monoclinic MgCd4ZnSeS5 [Pm]
functional: LDA
ρ_calc: 4.634 g/cm3
⟨dNN⟩: 2.424 Å
unit cell dimension a: 6.981 Å
cell length b: 4.025 Å
unit-cell parameter c: 9.930 Å
angle between the a and c axes of the conventional cell: 90.09 degrees

rhombohedral Li4AgF5 [R-3m]
functional: PBE
unit cell dimension a: 2.928 Å
unit-cell parameter c: 38.77 Å